Simulation summary

[PBEsol on r²SCAN geometries] Br-terminated Si(100)-(2×1) (one Br per dimer atom), one impact of a neutral 25 eV Ne atom, normal incidence, aimed 0.1 Å from the highest Si atom, on a line passing 0.77 Å from an Br 2.1 Å above the top and 0.10 Å from an Si at the top, slab at 0 K, at the moment of greatest force on the projectile (remark: not checked against measurements; one trajectory, not a mean): relative potential energy (reference: substrate at rest, projectile far from the surface) = 14.25 eV
[r²SCAN on HSE06 geometries] monoclinic zirconia, Mn-for-Zr substitution, charge -1, spin 2, about C1 symmetry, nucleus: O with 1 Mn at 1.89 Å and 2 Zr at 2.06 to 2.15 Å, 1.89 Å from the atom with the most spin: CQ(¹⁷O) = -3.10 MHz, Voronoi spin population of the atom = 0.017 electrons